crystal & space group & system & functional & remark & result \\
\hline
InZnAsTe & Pmn21, orthorhombic & - & r²SCAN+rVV10 & - & hydrogenic donor ionization energy E_D 5.2 meV; donor Bohr radius 108.4 Å; effective static dielectric constant seen by a point charge 12.7 \\
ZnMg3O4 & I4/mmm, tetragonal & - & DD-r²SCANH with spin-orbit coupling & - & calculated band gap 6.1 eV \\
MgCuSi2O6 & P21/c, monoclinic & - & DFT-r2SCAN & - & net magnetic moment μ 0.0 μB per atom \\
4H-AlN & - & - & DFT-r2SCAN & - & average volume per atom 10 Å³/atom \\
LiNbO3-type PbZnO3 & R3c & - & DFT-r2SCAN & - & α_V/3 at 300 K (r2SCAN, full QHA) 10.3 ppm/°C; absolute ratio of negative- to positive-Grüneisen mode contributions to thermal expansion at 300 K, calculated with r²SCAN 0.00 % \\
HfInCuSe3 & Cmcm, orthorhombic & - & DFT-r2SCAN & - & E_f -0.9 eV atom⁻¹ \\
AlHfSc & Cmmm, orthorhombic & non-spin-polarized & DFT-r2SCAN & - & average volume per atom 21 Å³/atom \\
WSm2C2 & P42/mnm, tetragonal & - & DFT-r2SCAN & - & ρ 9.94 g/cm^3; signed distance to the hull of all other phases (positive above) -39 meV atom⁻¹; electronic DOS g(E_F) 0.40 per eV per atom \\
BiAs & R3m & - & r²SCAN+rVV10 & - & E_f 0.0 eV atom⁻¹ \\
In7Mg4TlS16 & P2/m, monoclinic & - & DFT-r2SCAN & - & ρ 4.28 g/cm^3; signed distance to the hull of all other phases (positive above) 24 meV atom⁻¹; cohesion energy 3.59 eV atom⁻¹ \\
Ga4Rh8Sc3Li & Pm-3m, cubic & neutral Ga vacancy & r²SCAN with the RPA's correction & - & RPA-corrected gallium vacancy formation energy 4.50 eV \\
BeHgF4 & Pmn21, orthorhombic & - & DFT-r2SCAN & - & E_f -2.5 eV atom⁻¹ \\
Al6Co & Cmcm, orthorhombic & (221)-oriented surface, non-spin-polarized & DFT-r2SCAN & - & electron work function 4.3 eV \\
Y2C3N6 & C2/m, monoclinic & - & DD-RSH-CAM with spin-orbit coupling & - & calculated band gap 4.5 eV \\
AlIn2Ni2 & P-3m1, trigonal & (11-20)-oriented surface, non-spin-polarized & DFT-PBEsol & - & surface energy 1.4 J/m² \\
VSc7O12 & C2/c, monoclinic & (11-1)-oriented surface & DFT-r2SCAN & - & surface energy 1.1 J/m² \\
Sr7Sb2O12 & R32, rhombohedral & - & DFT-r2SCAN & - & bulk modulus K 93 GPa \\
AlZnGe2Te5 & P3m1, trigonal & - & r²SCAN+rVV10 & - & average volume per atom 29 Å³/atom \\
CsBaTa3Ru8In2Sn5 & Pmmm & - & r²SCAN+rVV10 & - & average volume per atom 19 Å³/atom \\
Hf2BTe MAX phase & - & - & DFT-r2SCAN & - & Wulff-shape surface energy Σγ_hkl A_hkl/ΣA_hkl 1.35 J/m²; percentage area of the main crystallographic form in the equilibrium habit 41 %; flatness of the Wulff construction 1.25; degree of elongation of the equilibrium particle shape 1; degree of sphericity of the equilibrium crystal habit 0.91; formation energy E_f of 5 nm NPs -0.657 eV atom⁻¹ \\
Cu24AsSe9S2 & P1, triclinic & (001)-oriented surface & RPBE & relaxed again to a volume 9% larger than its try's & E_ads(H) from RPBE 0.66 eV; RPBE E_ad(CO) -0.40 eV; DFT-RPBE adsorption energy of atomic hydrogen minus that of CO 1.06 eV \\
SrLaAlTiO6 & F-43m & - & DFT-r2SCAN & - & average volume per atom 11 Å³/atom \\
CuNa2SbTe3 & P213, cubic & - & r²SCAN+rVV10 & - & ρ 4.85 g/cm^3; signed distance to the hull of all other phases (positive above) 66 meV atom⁻¹; cohesion energy 2.88 eV atom⁻¹ \\
GaBeSiN3 & Cc, monoclinic & (310)-oriented surface & DFT-r2SCAN & - & surface energy 2.5 J/m² \\